Simulation summary

1. heavily doped ZnTe (F-43m) with 1.56% substitution of Te by Cl ([Cl] = 2.8×10²⁰ cm⁻³), ordered neutral dopants, r2SCAN+rVV10 lattice parameters of the pristine host, spin-orbit coupling neglected: TASK on r2SCAN geometries (remark: the same calculation in HSE06 missed its lab check) calculated ΔEg on doping (host-like band edges) -0.212 eV
2. Al:MgZnO2 (Pmc2₁) at [Al] = 6.6×10²⁰ cm⁻³, i.e. 3.12% of the Zn sites, ordered alloy, periodically repeated neutral dopants, lattice constants fixed at the undoped r2SCAN values, no SOC: TASK on r2SCAN geometries (remark: the same calculation in HSE06 missed its lab check) calculated ΔEg on doping (host-like band edges) -0.057 eV
3. Y-substituted cubic SrTiO3 (Pm-3m) ([Y] = 1.0×10²¹ cm⁻³, 6.25% of Sr sites), periodically doped with neutral impurities, r2SCAN cell parameters from before doping, excluding SOC: DFT (r2SCAN) (remark: the same calculation in HSE06 missed its lab check; forms that distort the whole host were lower) calculated ΔEg on doping (host-like band edges) 0.103 eV
4. Ti-doped 3C-SiC (F-43m) with 6.25% of the Si sites substituted (3.0×10²¹ cm⁻³), periodically doped with neutral impurities, r2SCAN cell parameters from before doping, excluding SOC: DFT (r2SCAN) (remark: the same calculation in HSE06 missed its lab check) calculated ΔEg on doping (host-like band edges) 0.234 eV
5. 2H-MoS2 (P63/mmc) with Re on 4.17% of the Mo sites (7.7×10²⁰ cm⁻³), bulk layered crystal, periodic array of neutral dopants, at the undoped r2SCAN+rVV10 lattice, no spin-orbit coupling: LAK on r2SCAN+rVV10 geometries (remark: the same calculation in HSE06 missed its lab check) calculated ΔEg on doping (host-like band edges) -0.005 eV
6. Fd-3m diamond containing 1.4×10²¹ cm⁻³ of substitutional Si (0.781% of all C sites), periodically doped with neutral impurities, r2SCAN cell parameters from before doping, excluding SOC: HSE06 on r2SCAN geometries (remark: this method missed its lab check) calculated ΔEg on doping (host-like band edges) -0.102 eV
7. F-substituted cubic SrTiO3 (Pm-3m) ([F] = 2.1×10²¹ cm⁻³, 4.17% of O sites), periodically doped with neutral impurities, r2SCAN cell parameters from before doping, excluding SOC: DFT (r2SCAN) (remark: the same calculation in HSE06 missed its lab check; forms that distort the whole host were lower) calculated ΔEg on doping (host-like band edges) 0.209 eV
8. rutile GeO2 (P42/mnm) with Ce on 2.08% of the Ge sites (7.5×10²⁰ cm⁻³), periodic array of neutral dopants, at the undoped r2SCAN lattice, site symmetry mmm, no spin-orbit coupling: TASK on r2SCAN geometries (remark: the same calculation in HSE06 missed its lab check; another form is close in energy, and other methods may prefer it; other states lie between the host-like edges) calculated ΔEg on doping (host-like band edges) 0.128 eV
9. InGaZnO4 (R3m) containing 1.4×10²¹ cm⁻³ of Sr_Zn defects (11.1% of Zn sites), Ga and Zn on separate crystal planes, periodically arranged neutral dopants, cell fixed to the undoped r2SCAN one, spin-orbit interaction omitted: TASK on r2SCAN geometries (remark: the same calculation in HSE06 missed its lab check) calculated ΔEg on doping (host-like band edges) 0.160 eV
10. GaN (P63mc) at a doping level of 1.2×10²¹ cm⁻³ (2.78% substitution of N by Bi), periodically doped with neutral impurities, r2SCAN cell parameters from before doping, excluding SOC: HSE06 on r2SCAN geometries (remark: this method missed its lab check; other states lie between the host-like edges) calculated ΔEg on doping (host-like band edges) 0.155 eV
11. MgZnO2 (Pmc21) with 6.25% of the Mg sites occupied by Ga (1.3×10²¹ cm⁻³), ordered alloy, periodically repeated neutral dopants, lattice constants fixed at the undoped r2SCAN values, no SOC: TASK on r2SCAN geometries (remark: the same calculation in HSE06 missed its lab check) calculated ΔEg on doping (host-like band edges) -0.218 eV
12. Fd-3m diamond containing 1.4×10²¹ cm⁻³ of substitutional Bi (0.781% of all C sites), periodically doped with neutral impurities, r2SCAN cell parameters from before doping, excluding SOC: LAK on r2SCAN geometries (remark: not checked against measurements; its carriers are neither clearly free nor bound) calculated ΔEg on doping (host-like band edges) -0.362 eV
13. InP (F-43m) with F on 3.12% of the P sites (6.1×10²⁰ cm⁻³), periodic array of neutral dopants, at the undoped r2SCAN+rVV10 lattice, site symmetry mm2, no spin-orbit coupling: LAK on r2SCAN geometries (remark: not checked against measurements; another form is close in energy, and other methods may prefer it; other states lie between the host-like edges) calculated ΔEg on doping (host-like band edges) 0.174 eV